Calculated properties

[r2SCAN] La2 Rh4 Sb3 Ti1 (P4̄m2): modulus of rigidity = 38.6 GPa, Young's modulus E = 105 GPa, Poisson coefficient = 0.36, D_calc = 8.67 g/cm3, K = 123 GPa, universal anisotropic index = 0.28